Computed values

## Ir(111)-(2×2) with 0.25 ML of O in fcc sites, Cl atom (bonded to Si, and to Ir of the surface) of intact adsorbed SiMeCl3, coverage 0.98 per nm²
PBEsol ΔSCF on r2SCAN+rVV10 geometries results
remark: not checked against measurements; at best metastable, as a reacted form is lower
core-level Cl 2p3/2 binding-energy shift (relative to Cl bonded to Si in gaseous SiMeCl3, after adding the adsorbate-free surface's work function): -1.02 eV

## bare GaN(10-10), Cl atom (bonded to Ga of the surface) of reacted Si2Cl6 (split into Cl4Si2 (on Ga and N) and 2 × Cl (on Ga)), coverage 1.01 per nm²
r2SCAN ΔSCF on r2SCAN+rVV10 geometries results
remark: not checked against measurements; other products may be lower
Cl 2p3/2 binding energy minus that of Cl bonded to Si in gaseous Si₂Cl₆: -3.65 eV
initial-state contribution to the chlorine 2p3/2 chemical shift from chlorine bonded to silicon in Si₂Cl₆ vapour: -2.15 eV
final-state effect on the Cl 2p3/2 core-electron binding energy shift from Cl bonded to Si in gaseous Si₂Cl₆: -1.50 eV